{"formula": "Mo(CH2CHCH2)Cp(CO) adsorbed on Mo(321)", "xc": "rev-vdW-DF2", "q_ads (Bader) [e]": -2.80, "ΔΦ upon adsorption (1 adsorbate per 1.67 nm²) [eV]": -0.52, "highest adsorbate normal-mode frequency (harmonic approximation) [1/cm]": 3094}
{"formula": "Si2H6 adsorbed on dried amorphous SiO2, with strained, exposed Si and 1.4 free OH per nm²", "case": "coverage 0.69 per nm², intact", "xc": "r2SCAN+rVV10", "remark": "one small patch, and a learned potential made the glass; the surface is metastable, as it has a lower form; at best metastable, as a reacted form is lower in r2SCAN+rVV10; some Bader basins are ill defined", "adsorbate net charge from Bader analysis [e]": 0.03}
{"formula": "CH3C(C)CHCC adsorbed on Ru(0001) precovered with 11.8 O per nm²", "case": "1.02 nm² cell", "xc": "rev-vdW-DF2", "q_ads (Bader) [e]": -0.48, "adsorption-induced work function shift Δφ [eV]": -1.36, "highest adsorbate normal-mode frequency (harmonic approximation) [1/cm]": 3091}
{"formula": "CF2 adsorbed on Ir(211)", "xc": "rev-vdW-DF2", "q_ads (Bader) [e]": -0.30, "ΔΦ upon adsorption (1 adsorbate per 1.09 nm²) [eV]": 0.26, "highest adsorbate normal-mode frequency (harmonic approximation) [1/cm]": 1039}
{"formula": "RhH(CO) on Rh(111)", "xc": "rev-vdW-DF2", "q_ads (Bader) [e]": -0.37, "ΔΦ upon adsorption (1 adsorbate per 1.01 nm²) [eV]": -0.11, "highest adsorbate normal-mode frequency (harmonic approximation) [1/cm]": 1553}